Simulation summary

With LDA, we obtain for MgIn$_5$Se$_8$ [I$\bar{4}$m2] a density of states within about 0.4 eV of the Fermi energy of 0.213 states/eV per atom. With mTASK, we obtain for a Sn-for-Se substitution (SnSe) (site 4 of 4) in 6R-TaSe$_2$ (x_Sn = 6.25%) (remark: doubtful: the cells may differ in a second way, such as a distortion that only some of them made, so their differences needn't come from the stated change) a density of states within about 0.4 eV of the Fermi energy of 0.452 states/eV per atom. With HSE06, we obtain for a W-for-Sc substitution (WSc) (12-fold site) in Sc$_4$PdIn$_3$ [P4/mmm] (x_W = 6.25%) a density of states within about 0.4 eV of the Fermi energy of 0.539 states/eV per atom. Calculations on HfNb$_2$Al$_4$ [I4/mmm] with BEEF-vdW yield a density of states within about 0.4 eV of the Fermi energy of 0.436 states/eV per atom. With HSE06, we obtain for Se substituting for P in BaIrP [P213] (1 in 8) a density of states within about 0.4 eV of the Fermi energy of 0.200 states/eV per atom. With HSE06, we obtain for V substituting for Mo in Mo2Ga2C [P63/mmc] (25% V) a density of states within about 0.4 eV of the Fermi energy of 0.358 states/eV per atom. Calculations on a Pt-for-Ir substitution (PtIr) in W$_2$Ru$_5$Ir [I4/mmm] (1 out of 4) with vdW-DF-cx yield a density of states within about 0.4 eV of the Fermi energy of 0.774 states/eV per atom. With TM, we obtain for a Li-for-Al substitution (LiAl) in Co$_2$AlSi$_2$ [P$\bar{3}$m1] (x_Li = 11.1%) a density of states within about 0.4 eV of the Fermi energy of 0.418 states/eV per atom. With HSE06+D3(BJ), we obtain for NbMo2ReS8 [Pmm2] a density of states within about 0.4 eV of the Fermi energy of 0.226 states/eV per atom. Calculations on ScHfIrRh [F$\bar{4}$3m] with SOGGA yield a density of states within about 0.4 eV of the Fermi energy of 0.632 states/eV per atom. Calculations on a vanadium-for-Mn substitution in Mn$_2$B [I4/mcm] (1 out of 16) with PBEsol yield a density of states within about 0.4 eV of the Fermi energy of 0.939 states/eV per atom. Calculations on ScTaCr$_4$ [F$\bar{4}$3m] with r2SCAN yield a density of states within about 0.4 eV of the Fermi energy of 0.592 states/eV per atom. With r2SCAN, we obtain for a neutral Ga vacancy in La8AgGa2 [P-1] (33-atom cell) a density of states within about 0.4 eV of the Fermi energy of 1.121 states/eV per atom. Calculations on a W-for-vanadium substitution (W$_\text{V}$) in Nb$_6$VPd [I4/mmm] (1 out of 4) with r²SCAN+SOC yield a density of states within about 0.4 eV of the Fermi energy of 0.950 states/eV per atom. Calculations on Ru$_3$CuAl$_4$ [P4/mmm] with r2SCAN yield a density of states within about 0.4 eV of the Fermi energy of 0.378 states/eV per atom. Calculations on a neutral interstitial N atom (N$_\text{i}$) in NiAu$_2$Zn [P4/mmm] (32-atom supercell) with HSE12s yield a density of states within about 0.4 eV of the Fermi energy of 0.275 states/eV per atom. Calculations on a neutral missing Ga atom (VGa) in LaHfAu$_2$Ga$_2$ [Amm2] (24-atom supercell) with AM05 (remark: doubtful: the average over energy may be far from the value at the Fermi level itself, and can even change the other way) yield a density of states within about 0.4 eV of the Fermi energy of 0.680 states/eV per atom. Calculations on Ta$_5$CdS$_{12}$ [P31m] (intermediate defect pair) with rev-vdW-DF2 yield a density of states within about 0.4 eV of the Fermi energy of 0.357 states/eV per atom. With PBEsol, we obtain for Ga substituting for Zn (site 2 of 2) in BaPdZn2 [R3m] (1 in 16) a density of states within about 0.4 eV of the Fermi energy of 0.544 states/eV per atom. With BLYP, we obtain for Ni2AlO4 [I41/amd] a density of states within about 0.4 eV of the Fermi energy of 0.531 states/eV per atom, a spin polarization P close to the Fermi level of 76.67 % and a maximum site-projected spin moment of 1.199 μ_B. With r²SCAN+rVV10, we obtain for a Cl-for-S substitution (ClS) (3-fold site) in LiMn$_3$S$_4$F$_2$ [P$\bar{3}$m1] (1 out of 12) a density of states within about 0.4 eV of the Fermi energy of 0.324 states/eV per atom, a spin polarization P close to the Fermi level of 95.77 %, a total spin moment per cell of 37 μ_B and a maximum site-projected spin moment of 4.316 μ_B. With r2SCAN, we obtain for CaMg2Au2 [I4/mmm] a density of states within about 0.4 eV of the Fermi energy of 0.415 states/eV per atom. Calculations on a neutral Ag interstitial in Sr2Pd3AgBi4 [P-4m2] (30-atom cell) with PBEsol yield a density of states within about 0.4 eV of the Fermi energy of 0.407 states/eV per atom. Calculations on a Si-for-Ge substitution (SiGe) in Cu$_2$GeS$_3$ [Imm2] (1 out of 5) with r²SCAN+D3(BJ)-ATM yield a density of states within about 0.4 eV of the Fermi energy of 0.110 states/eV per atom. Calculations on a neutral missing La atom (VLa) (8-fold site) in Mg$_3$La$_4$Ag [P4/mmm] (32-atom supercell) with r²SCAN+SOC yield a density of states within about 0.4 eV of the Fermi energy of 1.037 states/eV per atom. Calculations on a Mo-for-Zr substitution (MoZr) (next to 3 N) in Zr$_3$CN [R3m] (1 out of 21) with HSE06 yield a density of states within about 0.4 eV of the Fermi energy of 0.411 states/eV per atom. With r²SCAN+D3(BJ)-ATM, we obtain for a neutral missing Al atom (VAl) in GaAlNAs [P222$_1$] (32-atom supercell) a density of states within about 0.4 eV of the Fermi energy of 0.174 states/eV per atom. With PBEsol, we obtain for TaMnIr$_2$ [P4/mmm] (remark: doubtful: it relaxed to a cell whose proportions differ from the given one's by over 8%) a density of states within about 0.4 eV of the Fermi energy of 0.744 states/eV per atom, a spin polarization P close to the Fermi level of -30.23 % and a maximum site-projected spin moment of 2.060 μ_B. Calculations on B11 TiAg with HSE06 yield a density of states within about 0.4 eV of the Fermi energy of 0.349 states/eV per atom. Calculations on neutral antisite Ti on the Cu sublattice (TiCu) in Ti$_6$CuZn [P4/mmm] (32-atom supercell) with PBEsol yield a density of states within about 0.4 eV of the Fermi energy of 1.315 states/eV per atom. With LDA, we obtain for a neutral missing Ge atom (VGe) in Cu$_3$Ge [P6$_3$/mmc] (24-atom supercell) a density of states within about 0.4 eV of the Fermi energy of 0.274 states/eV per atom. With HSE06+D3(BJ), we obtain for WTiMo2S8 [Pmm2] a density of states within about 0.4 eV of the Fermi energy of 0.175 states/eV per atom.